Calculations on In2Al2AsBi3 in P3m1 with DFT (r2SCAN) (remark: without LO-TO splitting) yield an ω_max(Γ) of 336 cm^-1.